Formula; Space group; Case; Functional; Remark; ω_max(Γ) [1/cm]
hcp Au; -; ε_[11-20] = +1%, uniaxial; EAM (force field); without LO-TO splitting; 129
trigonal CrInCaF6; P312, trigonal; with the lattice vectors of CaInVF6; SevenNet-l3i5 (machine-learned potential); without LO-TO splitting; 467
Sr2CuO3; Immm; -; r²SCAN; without LO-TO splitting; 523
Na2SnGeTe4; Fmm2; -; GGA-PBEsol; without LO-TO splitting; 219
IrGaGe; F-43m; -; SevenNet-l3i5 (machine-learned potential); without LO-TO splitting; 177
tetragonal Mg3BN3; P4/mmm, tetragonal; -; r²SCAN; without LO-TO splitting; 1778
monoclinic In5P4Sb; Cm, monoclinic; ε_[100] = +3%, uniaxial; GGA-PBEsol; without LO-TO splitting; 315
monoclinic Al5P2As3; Cm, monoclinic; under 6 GPa; GGA-PBEsol; without LO-TO splitting; 461
tetragonal InRu3Y4; P4/mmm, tetragonal; -; PET-OMat-S (machine-learned potential); without LO-TO splitting; 202
tetragonal Ni2ReTi3; P4/mmm, tetragonal; -; PET-OMat-S (machine-learned potential); without LO-TO splitting; 316
tetragonal AuNiPd4; P4/mmm, tetragonal; -; GGA-PBEsol; without LO-TO splitting; 241
tetragonal Rh2WMg; P4/mmm, tetragonal; biaxially strained by +4.5% in the (100) plane; PET-OMAD-S (machine-learned potential); without LO-TO splitting; 227
tetragonal Mn4Ce4SiGe3; I4mm, tetragonal; under 20 GPa; r²SCAN; without LO-TO splitting; 418
TiCu3; Pm-3m; on the lattice of TiPd3; HSE; "doubtful; without LO-TO splitting"; 207
CuZnBi; F-43m; -; PET-OMat-S (machine-learned potential); without LO-TO splitting; 136
triclinic As2OSeS; P1, triclinic; -; HSE; without LO-TO splitting; 782